Q: What does MS-PBEl give for B11 TiAu [P4/nmm]?
A: The enthalpy of formation is -0.54 eV atom⁻¹.

Task: estimate the OFR2 result for Nb<sub>2</sub>Fe [I4/mcm, no. 140].
Answer: DOS near E<sub>F</sub> (about ±0.2 eV) 1.042 states/eV per atom

Q: What does revTPSS give for MgCd<sub>2</sub>InPd<sub>6</sub>Si<sub>2</sub> [R3m, no. 160]?
A: The DOS near E<sub>F</sub> (about ±0.4 eV) is 0.362 states/eV per atom.

Q: What does PET-OMat-S (machine-learned potential) give for CaFe<sub>2</sub>Si<sub>2</sub> [I4/mmm, no. 139] (remark: doubtful: it relaxed to a cell whose proportions differ from the given one's by over 8%; without LO-TO splitting)?
A: The top zone-centre optical mode is 394 1/cm.